First-principles data

compound	symmetry	case	theory	volume [Å^3/atom]
monoclinic PdPtCo2O4	C2/m	(100) in-plane biaxial strain of +3%	PBEsol	10.5